First-principles data

Crystal; Symmetry; Theory; Vibrational Helmholtz free energy at 50 K [meV per atom]; Vibrational Helmholtz free energy at 100 K [meV per atom]; Vibrational Helmholtz free energy at 200 K [meV per atom]; Vibrational Helmholtz free energy at 298 K [meV per atom]; Vibrational Helmholtz free energy at 600 K [meV per atom]; Vibrational Helmholtz free energy at 1000 K [meV per atom]
orthorhombic Nd2S3; -; r²SCAN; 33; 30; 12; -17; -146; -377
HfSe3; P21/m, #11; r²SCAN+rVV10; 26; 21; -1; -35; -181; -436
Sr3Cr2O6; I4/mmm, #139; r²SCAN+U; 56; 54; 43; 24; -72; -257
Cu4O(PO4)2; Pnma, #62; r²SCAN; 81; 80; 71; 55; -27; -187
NaLa2RuO6; P21/c, #14; r²SCAN; 58; 56; 45; 26; -70; -254
rhombohedral Cr2S3; R-3, #148; r²SCAN; 47; 46; 35; 16; -85; -276
ZnMn2O6; P-31m, #162; r²SCAN+U; 68; 67; 59; 44; -37; -201
SrBON; P21/c, #14; r²SCAN; 96; 94; 86; 71; -5; -156
PbZr3O4F6; Fm-3m; r²SCAN; 58; 57; 47; 29; -64; -243
Rb2CuCl3; Pnma; r²SCAN+rVV10; 20; 14; -14; -53; -216; -493
Cd3Se2S; Cc; r²SCAN+rVV10; 25; 18; -8; -45; -203; -471
RhS2O6F2; P-1, #2; r²SCAN+rVV10; 91; 88; 77; 60; -24; -186